{"compound": "Hg3Ag3ScZr", "space_group": "Pm, no. 6", "method": "DFT-r2SCAN", "mean separation ⟨d⟩ between mercury and its 12 closest neighbors [angstrom]": 3.066, "mean separation ⟨d⟩ between silver and its 12 closest neighbors [angstrom]": 3.049}